DFT results

When cyclo[C(CH2CH3)CH(O)CHCHCHCH](ads) + O(ads) → cyclo[C(CH2CH2)CH(O)CHCHCHCH](ads) + OH(ads) on Ru(10-11) is calculated with RPBE//rev-vdW-DF2, the activation barrier from the separately adsorbed reactants is 1.77 eV.
We ran optB88-vdW//rev-vdW-DF2 on H transfer from adsorbed CH3OH to adsorbed acac, giving Hacac* + CH3O*, on Mo(321) (Hacac: acetylacetone (enol), acac: acetylacetonate) (remark: the same calculation in rev-vdW-DF2 missed its lab check) and found that its activation barrier from the separately adsorbed reactants is 0.38 eV.